Q: What does r2SCAN+U give for KBa2V2F11 [C2/m]?
A: The 2p-projected electron count per F site in the occupied bands is 5.7 and the fluorine 2p band centre (filled states only, valence band top at zero) is -4.69 eV.

Task: estimate the DFT (r2SCAN) result for Zr$_2$Zn$_2$Ga [Cmmm].
Answer: 4p-projected electron count per Ga site in the occupied bands 2.6 and DOS-weighted average of E − E$_F$ over occupied Ga 4p states -2.50 eV

Q: What does DFT (r2SCAN) give for Ca2Rh2GaSn3 [Cm]?
A: The 4d-projected electron count per Rh site in the occupied bands is 8.6, the DOS-weighted average of E − E$_F$ over occupied Rh 4d states is -2.43 eV, the 4s-projected electron count per Ga site in the occupied bands is 1.3, the DOS-weighted average of E − E$_F$ over occupied Ga 4s states is -6.37 eV, the 4p-projected electron count per Ga site in the occupied bands is 2.3 and the DOS-weighted average of E − E$_F$ over occupied Ga 4p states is -2.79 eV.

Task: estimate the r2SCAN+U result for ZnCoIrO$_6$ [P$\bar{3}$1c].
Answer: 3d-projected electron count per Zn site in the occupied bands 9.9, DOS-weighted average of E − E$_F$ over occupied Zn 3d states -4.97 eV, 3d-projected electron count per Co site in the occupied bands 7.1, DOS-weighted average of E − E$_F$ over occupied Co 3d states -2.65 eV, 5d-projected electron count per Ir site in the occupied bands 6.0 and DOS-weighted average of E − E$_F$ over occupied Ir 5d states -5.26 eV

Task: estimate the DFT (r2SCAN) result for Ba2In3Al4Sn [P-4m2].
Answer: 5p-projected electron count per Ba site in the occupied bands 6.0, DOS-weighted average of E − E$_F$ over occupied Ba 5p states -14.17 eV, 5s-projected electron count per In site in the occupied bands 1.1, DOS-weighted average of E − E$_F$ over occupied In 5s states -6.08 eV, 5p-projected electron count per In site in the occupied bands 2.5 and DOS-weighted average of E − E$_F$ over occupied In 5p states -2.92 eV

Q: What does r2SCAN+U give for Sr2FeAlO6 [Fm-3m]?
A: The 3d-projected electron count per Fe site in the occupied bands is 5.6, the DOS-weighted average of E − E$_F$ over occupied Fe 3d states is -5.93 eV, the 3p-projected electron count per Al site in the occupied bands is 0.6, the DOS-weighted average of E − E$_F$ over occupied Al 3p states is -4.41 eV, the 2p-projected electron count per O site in the occupied bands is 5.1 and the DOS-weighted average of E − E$_F$ over occupied O 2p states is -2.53 eV.

Task: estimate the DFT (r2SCAN) result for Zr$_2$FeIr$_2$CuAl$_2$ [P$\bar{4}$m2].
Answer: 3d-projected electron count per Cu site in the occupied bands 9.7, DOS-weighted average of E − E$_F$ over occupied Cu 3d states -3.47 eV, 3p-projected electron count per Al site in the occupied bands 2.5 and DOS-weighted average of E − E$_F$ over occupied Al 3p states -3.50 eV

Q: What does DFT (r2SCAN) give for Ni$_{15}$Zn$_4$Ge [P4/mmm]?
A: The 4p-projected electron count per Ge site in the occupied bands is 3.1 and the DOS-weighted average of E − E$_F$ over occupied Ge 4p states is -4.97 eV.

Task: estimate the r2SCAN+rVV10 result for Tl$_3$Ag$_2$PaSe$_6$ [C2/m].
Answer: 6s-projected electron count per Tl site in the occupied bands 1.8, DOS-weighted average of E − E$_F$ over occupied Tl 6s states -4.69 eV, 6p-projected electron count per Tl site in the occupied bands 1.0, 4d-projected electron count per Ag site in the occupied bands 9.7, DOS-weighted average of E − E$_F$ over occupied Ag 4d states -4.10 eV and 6d-projected electron count per Pa site in the occupied bands 2.8

Task: estimate the r2SCAN+rVV10 result for Ba$_5$In$_4$Te$_4$Se$_7$ [Imm2].
Answer: 5p-projected electron count per Ba site in the occupied bands 6.0, barium 5p band centre (filled states only, valence band top at zero) -12.62 eV, 5s-projected electron count per In site in the occupied bands 1.1, indium 5s band centre (filled states only, valence band top at zero) -5.80 eV, 5p-projected electron count per In site in the occupied bands 1.7 and 5s-projected electron count per Te site in the occupied bands 1.7

Q: What does r2SCAN+U give for BaCoNpO6 [P312]?
A: The 5p-projected electron count per Ba site in the occupied bands is 5.9, the barium 5p band centre (filled states only, valence band top at zero) is -10.68 eV, the 3d-projected electron count per Co site in the occupied bands is 7.1, the cobalt 3d band centre (filled states only, valence band top at zero) is -2.28 eV, the 6d-projected electron count per Np site in the occupied bands is 1.7 and the neptunium 6d band centre (filled states only, valence band top at zero) is -4.04 eV.

Q: What does DFT (r2SCAN) give for FeNi$_5$Rh$_4$ [C2/m]?
A: The 3d-projected electron count per Fe site in the occupied bands is 6.5, the DOS-weighted average of E − E$_F$ over occupied Fe 3d states is -3.44 eV, the 3d-projected electron count per Ni site in the occupied bands is 8.7, the DOS-weighted average of E − E$_F$ over occupied Ni 3d states is -2.20 eV, the 4d-projected electron count per Rh site in the occupied bands is 8.3 and the DOS-weighted average of E − E$_F$ over occupied Rh 4d states is -2.95 eV.

Q: What does r2SCAN+rVV10 give for BaZnSn$_2$F$_8$ [P$\bar{1}$]?
A: The 5p-projected electron count per Sn site in the occupied bands is 0.9, the tin 5p band centre (filled states only, valence band top at zero) is -4.02 eV, the 2p-projected electron count per F site in the occupied bands is 5.7 and the fluorine 2p band centre (filled states only, valence band top at zero) is -4.09 eV.

Q: What does DFT (r2SCAN) give for TaVAl$_2$ [P4/mmm]?
A: The 5d-projected electron count per Ta site in the occupied bands is 4.3, the DOS-weighted average of E − E$_F$ over occupied Ta 5d states is -2.40 eV, the 3d-projected electron count per V site in the occupied bands is 3.9, the DOS-weighted average of E − E$_F$ over occupied V 3d states is -1.68 eV, the 3p-projected electron count per Al site in the occupied bands is 2.3 and the DOS-weighted average of E − E$_F$ over occupied Al 3p states is -3.70 eV.

Q: What does DFT (r2SCAN) give for Sc$_{11}$Pt$_4$Ga$_9$ [Cmmm]?
A: The 3d-projected electron count per Sc site in the occupied bands is 1.9, the DOS-weighted average of E − E$_F$ over occupied Sc 3d states is -2.26 eV, the 5d-projected electron count per Pt site in the occupied bands is 8.9, the DOS-weighted average of E − E$_F$ over occupied Pt 5d states is -4.12 eV, the 4s-projected electron count per Ga site in the occupied bands is 1.2 and the DOS-weighted average of E − E$_F$ over occupied Ga 4s states is -6.60 eV.

Q: What does DFT (r2SCAN) give for CuAlSnS$_4$ [Imma]?
A: The 3d-projected electron count per Cu site in the occupied bands is 9.7, the copper 3d band centre (filled states only, valence band top at zero) is -1.43 eV, the 3p-projected electron count per Al site in the occupied bands is 1.7, the 5s-projected electron count per Sn site in the occupied bands is 1.2, the tin 5s band centre (filled states only, valence band top at zero) is -8.29 eV and the 5p-projected electron count per Sn site in the occupied bands is 2.0.

Q: What does DFT (r2SCAN) give for NaAgPdF$_6$ [P$\bar{3}$1c]?
A: The 4d-projected electron count per Ag site in the occupied bands is 9.8, the silver 4d band centre (filled states only, valence band top at zero) is -0.93 eV, the 4d-projected electron count per Pd site in the occupied bands is 7.6, the palladium 4d band centre (filled states only, valence band top at zero) is -4.12 eV, the 2p-projected electron count per F site in the occupied bands is 5.6 and the fluorine 2p band centre (filled states only, valence band top at zero) is -3.92 eV.

Task: estimate the r2SCAN+rVV10 result for LiTl$_2$HgCl$_5$ [Cmc2$_1$].
Answer: 6s-projected electron count per Tl site in the occupied bands 1.9, thallium 6s band centre (filled states only, valence band top at zero) -3.14 eV, 6p-projected electron count per Tl site in the occupied bands 0.8, 5d-projected electron count per Hg site in the occupied bands 10, mercury 5d band centre (filled states only, valence band top at zero) -5.95 eV and 3p-projected electron count per Cl site in the occupied bands 5.5

Q: What does DFT (r2SCAN) give for Ti$_2$NbMn$_2$ [Cmcm]?
A: The 3d-projected electron count per Ti site in the occupied bands is 2.9, the DOS-weighted average of E − E$_F$ over occupied Ti 3d states is -1.61 eV, the 4d-projected electron count per Nb site in the occupied bands is 4.4, the DOS-weighted average of E − E$_F$ over occupied Nb 4d states is -2.30 eV, the 3d-projected electron count per Mn site in the occupied bands is 6.0 and the DOS-weighted average of E − E$_F$ over occupied Mn 3d states is -1.48 eV.

Task: estimate the DFT (r2SCAN) result for SrPd$_2$PtAs [P4/nmm].
Answer: 4d-projected electron count per Pd site in the occupied bands 9.3, DOS-weighted average of E − E$_F$ over occupied Pd 4d states -2.89 eV, 5d-projected electron count per Pt site in the occupied bands 9.2, DOS-weighted average of E − E$_F$ over occupied Pt 5d states -2.92 eV, 4s-projected electron count per As site in the occupied bands 1.6 and DOS-weighted average of E − E$_F$ over occupied As 4s states -12.05 eV

Task: estimate the r2SCAN+rVV10 result for C$_9$H$_8$O [P2$_1$/c].
Answer: 2p-projected electron count per C site in the occupied bands 2.8, carbon 2p band centre (filled states only, valence band top at zero) -4.52 eV, 1s-projected electron count per H site in the occupied bands 0.7, hydrogen 1s band centre (filled states only, valence band top at zero) -5.52 eV, 2p-projected electron count per O site in the occupied bands 4.6 and oxygen 2p band centre (filled states only, valence band top at zero) -3.00 eV

Q: What does DFT (r2SCAN) give for LaRh$_3$Sb [Imma]?
A: The 5s-projected electron count per Sb site in the occupied bands is 1.5, the DOS-weighted average of E − E$_F$ over occupied Sb 5s states is -10.44 eV, the 5p-projected electron count per Sb site in the occupied bands is 3.3 and the DOS-weighted average of E − E$_F$ over occupied Sb 5p states is -3.99 eV.

Q: What does r2SCAN+U give for Rb$_4$YPu$_3$O$_{12}$ [Immm]?
A: The 4p-projected electron count per Rb site in the occupied bands is 5.9, the rubidium 4p band centre (filled states only, valence band top at zero) is -9.24 eV, the 4d-projected electron count per Y site in the occupied bands is 1.2, the yttrium 4d band centre (filled states only, valence band top at zero) is -2.93 eV, the 6d-projected electron count per Pu site in the occupied bands is 1.6 and the plutonium 6d band centre (filled states only, valence band top at zero) is -3.33 eV.

Q: What does DFT (r2SCAN) give for Ir$_2$ZnSn [I4/mmm]?
A: The 5p-projected electron count per Sn site in the occupied bands is 2.9 and the DOS-weighted average of E − E$_F$ over occupied Sn 5p states is -5.05 eV.